DFT results

crystal  symmetry  system  theory  electron affinity [eV]
ZrTiS4  -  Hf substituting for Zr in a sheet, 1 in 6  HSE06  5.44
ZnPo  F-43m  (110) surface, 11.1 Å film  HSE06  3.80
CdHg3S2Te2  R3m  (11-20)-oriented surface, 6.6-Å-thick slab  HISS  4.10
In2GaAs2Sb  I-4m2  (100) surface, 10.7 Å film  vdW-DF2  4.63
SrZnO2  R-3m  (11-20)-oriented surface, 7.6-Å-thick slab  LDA  2.81
ScBi3Se6  P21/m  (010) surface, 8.0 Å film  PBEsol  4.43
K2SCl4Br2  I4/m  (101)-oriented surface, 22.7-Å-thick slab  HSE06  3.98
InMnGaF6  P312  (11-20)-oriented surface, 5.4-Å-thick slab  HISS  1.84